DFT results

BEEF-vdW predicts that Ta₃As (#223) has an average DOS within approximately ±0.2 eV of the Fermi level of 0.473 states/eV per atom, a G_Hill of 87.99 GPa, a Hill-averaged Young's modulus of 228.7 GPa, a stiffness matrix element C11 of 348.6 GPa, a stiffness matrix element C12 of 111.2 GPa and a stiffness matrix element C44 of 71.89 GPa.
DFT (LDA) predicts that CaMg2P2O8 (R-3) has a calculated VBM–CBM gap of 5.38 eV.
r2SCAN+SOC gives IrPt3 (P4/mmm) an average volume per atom of 15.0 Å3/atom.
DFT-r2SCAN gives NaAlTe₂ (#122) an average volume per atom of 33.9 Å3/atom.
DSH gives BeZn₂Se₃ (#44) (fixed BeZn₂S₃ cell) a calculated VBM–CBM gap of 3.56 eV.
r2SCAN+D4 predicts that CsRbI2 (P4/mmm) has a calculated E_g^dir of 4.467 eV.
PET-OMAD-S (machine-learned potential) gives Zr₂N (#166) a stiffness matrix element C44 of 16.35 GPa, a Poisson's ratio from the Hill-averaged bulk and shear moduli of 0.382, a longitudinal sound velocity v_l (polycrystalline) of 5.252 km s⁻¹, a shear sound speed (polycrystalline) of 2.299 km s⁻¹ and a Debye temperature from elastic wave velocities of 307.1 K.
DFT-HSE06 gives Ta₂Si (#140) an average volume per atom of 16.0 Å3/atom.
DFT-r2SCAN gives Mo₆RuAlC₄ (#187) (fixed Ti₆RuAlC₄ cell) an average DOS within approximately ±0.4 eV of the Fermi level of 0.643 states/eV per atom.
PBEsol+D3(BJ) gives BCl3 (P63/m) (at 1 GPa) (remark: without LO-TO splitting) a maximum zone-center phonon frequency (no LO-TO splitting) of 930 cm-1.
GFN1-xTB (tight binding) gives SiGe (#45) an average volume per atom of 21.3 Å3/atom.
DFT-PBEsol predicts that NbZn (P21/m) (remark: without LO-TO splitting) has a maximum zone-center phonon frequency (no LO-TO splitting) of 245 cm-1.